| Crystal | Space group | Theory | Result |
|---|---|---|---|
| C13H10CuN2O4 | P21 | r2SCAN+rVV10 | electrons per atom (filled shells, C 2p) 2.6; band centre from the valence band top (filled shells, C 2p) -5.26 eV; electrons per atom (filled shells, O 2p) 4.7; band centre from the valence band top (filled shells, O 2p) -4.24 eV |
| La2Pd3AuGe4 | P-4m2, #115 | r2SCAN | electrons per atom (filled shells, La 5d) 2.1; band centre from the Fermi level (filled shells, La 5d) -2.49 eV; electrons per atom (filled shells, La 4f) 0.2; band centre from the Fermi level (filled shells, La 4f) -1.90 eV; electrons per atom (filled shells, Pd 4d) 9.2; band centre from the Fermi level (filled shells, Pd 4d) -3.60 eV |
| Cd3(BO3)(PO4) | Pna21, #33 | r2SCAN | electrons per atom (filled shells, Cd 4d) 9.9; band centre from the valence band top (filled shells, Cd 4d) -6.32 eV; electrons per atom (filled shells, B 2p) 1.0; band centre from the valence band top (filled shells, B 2p) -4.08 eV; electrons per atom (filled shells, P 3p) 1.1; band centre from the valence band top (filled shells, P 3p) -5.16 eV |
| NbMnRuRh | F-43m | r2SCAN | electrons per atom (filled shells, Nb 4d) 4.1; band centre from the Fermi level (filled shells, Nb 4d) -3.37 eV; electrons per atom (filled shells, Mn 3d) 5.5; band centre from the Fermi level (filled shells, Mn 3d) -3.09 eV; electrons per atom (filled shells, Ru 4d) 7.4; band centre from the Fermi level (filled shells, Ru 4d) -2.80 eV |